[PBE0-D3(BJ) on r2SCAN+rVV10 geometries] amorphous Si₂₈B₆P₄O₇₅ (BPSG, 3 B : 2 P : 14 Si), one Ar atom, energetically preferred site in one glass model, centered 3.01 Å from the nearest atom of the unperturbed network, closest approach Ar–O at 3.09 Å (remark: not checked against measurements; the glass is a bond-switching model): solution energy (from the free gas, negative if bound) = -0.18 eV
[RPBE on r2SCAN geometries] TaN [P-6m2], Co on N's site (remark: not checked against measurements): solution energy (against bulk Co and N2) = 7.21 eV
[r2SCAN on r2SCAN+rVV10 geometries] amorphous SiO2 of ordinary density, built by bond switching, one CO2 molecule, at one cell's lowest site, centred 2.98 Å from the nearest atom of the undisturbed glass, closest contact O to O 2.85 Å (remark: not checked against measurements; the glass is a bond-switching model): solution energy (from the free gas, negative if bound) = -0.15 eV
[DD-PBE0 on r2SCAN geometries] Al_i in CDO (SiCOH), CH3/Si = 2/3, q = +1, EF = Eg/2 above the VBM, average of the lowest-energy sites of all cells (remark: not checked against measurements; the glass is a bond-switching model): solution energy (against a free Al atom) = -3.21 eV
[r2SCAN on r2SCAN+rVV10 geometries] hydrogenated amorphous carbon (a-C:H) with 36% H (modelled as C96H54), one Kr atom, at one cell's lowest site, centred 2.38 Å from the nearest atom of the undisturbed glass, closest contact Kr to H 2.60 Å (remark: not checked against measurements; the glass is a bond-switching model): solution energy (from the free gas, negative if bound) = 0.43 eV
[DD-PBE0 on r2SCAN geometries] Cu_i in amorphous La₂O₃, q = +1, EF = Eg/2 above the VBM, average of the lowest-energy sites of all cells (remark: not checked against measurements; a learned potential made the glass; the glass settled further in some cells): solution energy (against a free Cu atom) = -3.22 eV
[r2SCAN+rVV10] amorphous SiBCN with 8% H (modelled as Si28B24N54C8H10), one He atom, at one cell's lowest site, centred 3.03 Å from the nearest atom of the undisturbed glass, closest contact He to H 3.03 Å (remark: not checked against measurements; the glass is a bond-switching model): solution energy (from the free gas, negative if bound) = -0.05 eV, zero-point correction to the solution energy = 0.01 eV
[PBE0-D3(BJ) on r2SCAN+rVV10 geometries] amorphous Si₄O₅N₂ network, one Kr atom, energetically preferred site in one glass model, centered 2.86 Å from the nearest atom of the unperturbed network, closest approach Kr–O at 2.96 Å (remark: not checked against measurements; a learned potential made the glass): solution energy (from the free gas, negative if bound) = 0.04 eV
[HSE06 on r2SCAN geometries] an extra Bi atom in organosilicate glass (SiCOH) with two methyl groups to three Si, charge +2, Fermi level at mid-gap, mean over cells' lowest sites (remark: not checked against measurements; the glass is a bond-switching model): solution energy (against a free Bi atom) = 2.56 eV
[PBE0-D3(BJ) on r2SCAN+rVV10 geometries] hydrogenated amorphous silicon, with 10% H (modelled as H12Si108), one Ne atom, at one cell's lowest site, centred 2.27 Å from the nearest atom of the undisturbed glass, closest contact Ne to H 2.35 Å (remark: not checked against measurements; a learned potential made the glass): solution energy (from the free gas, negative if bound) = 0.01 eV
[r2SCAN] Ba dissolved interstitially in amorphous silicon nitride SiN:H with 20% H, q = 0, ensemble mean over amorphous models, lowest-energy site in each (remark: not checked against measurements; the glass is a bond-switching model): solution energy (against bulk Ba) = -2.33 eV, solution energy (against a free Ba atom) = -4.34 eV
[RPBE on r2SCAN geometries] NiAl [Pm-3m], Ge on Al's site (remark: not checked against measurements): solution energy (against bulk Ge and bulk Al) = 1.07 eV
[RPBE on rescaled r2SCAN geometries] rhodium silicide [Pnma], V_Rh–B complex, B coordination: 3 Si + 2 Rh, vacancy E_f included, reference states: α-B (rhombohedral) and pure Rh (remark: not checked against measurements): solution energy (without zero-point energy) = 3.55 eV
[optB86b-vdW on r2SCAN geometries] cobalt disilicide [Fm3̄m], Ti at the Co position, chemical-potential range limited by precipitation of the pure elements or by vacancies forming spontaneously, without other compounds as competing phases (remark: not checked against measurements): solution energy (Co-rich, Ti from bulk Ti) = 2.18 eV, solution energy (Si-rich, Ti from bulk Ti) = 0.84 eV
[r2SCAN+rVV10 on r2SCAN geometries] one In interstitial in porous carbon-doped oxide (SiCOH) with a methyl-to-Si ratio of 2/3, q = +2, EF = Eg/2 above the VBM, average of the lowest-energy sites of all cells (remark: not checked against measurements; the glass is a bond-switching model): solution energy (against bulk In) = 4.54 eV, solution energy (against a free In atom) = 1.90 eV
[rev-vdW-DF2 on r2SCAN+rVV10 geometries] amorphous AlN network, one H2 molecule, energetically preferred site in one glass model, centered 2.04 Å from the nearest atom of the unperturbed network, closest approach H–N at 2.19 Å (remark: not checked against measurements; a learned potential made the glass; bonds of the glass change; for the intact gas, which may also react with the glass): solution energy (from the free gas, negative if bound) = 0.29 eV